{"formula": "NiTa2O6", "sg": "P42/mnm", "case": "Mo substituting for Ni, 1 in 4", "xc": "DFT-HSE06", "remark": "doubtful", "calculated max. energy gap near E_F [eV]": 1.808, "calculated E_LUMO − E_HOMO [eV]": 0.000, "M_tot per cell [μ_B]": 2, "largest atomic spin magnetic moment [μ_B]": 2.483}